DFT results

PBEsol predicts that P diffusion along the Σ9 (114)[1-10] symmetric tilt grain boundary in bcc Mo (remark: the same calculation in r2SCAN missed its lab check) has a ΔE_sub of P relative to the most stable P state there of 0.00 eV and an energy of the P interstitial/interstitialcy relative to the lowest-energy P configuration there of 0.26 eV.